Simulation summary

Task: estimate the DFT-r2SCAN result for TaVO5 (P4/n).
Answer: formation enthalpy -2.81 eV/atom

Task: estimate the r2SCAN+rVV10 result for monoclinic Ge3As6S (C2/m).
Answer: formation enthalpy -0.10 eV/atom

Task: estimate the r2SCANh result for AgSbTeO6 (P-31c).
Answer: formation enthalpy -1.07 eV/atom

Q: What does DFT-r2SCAN give for tetragonal InCo2Pr2 (I41/amd)?
A: The formation enthalpy is -0.22 eV/atom.

Q: What does DFT-r2SCAN give for orthorhombic Mg2Ge2O6 (Pmma)?
A: The formation enthalpy is -1.72 eV/atom.
Experimentally, MgGeO3 (phase not stated) has a formation enthalpy of -1208.3 kJ/mol (298 K).

Task: estimate the r2SCAN+rVV10 result for triclinic SbSiSe4 (P-1).
Answer: formation enthalpy -0.34 eV/atom

Task: estimate the r2SCAN+rVV10 result for orthorhombic CuPt4Sb3 (Cmcm).
Answer: formation enthalpy -0.31 eV/atom

Q: What does r2SCAN+rVV10 give for orthorhombic CdGdRbSe3 (Cmcm)?
A: The formation enthalpy is -1.56 eV/atom.

Q: What does DFT-r2SCAN give for cubic Pd6CoSr2 (Fm-3m)?
A: The formation enthalpy is -0.35 eV/atom.

Q: What does r2SCAN+rVV10 give for trigonal Na2TeI6 (P-31c)?
A: The formation enthalpy is -0.73 eV/atom.

Task: estimate the DFT-r2SCAN result for orthorhombic Y2Sr2O5 (Pbam).
Answer: formation enthalpy -3.43 eV/atom

Q: What does DFT-r2SCAN give for tetragonal Cu2PdNi2 (I4/mmm)?
A: The formation enthalpy is 0.01 eV/atom.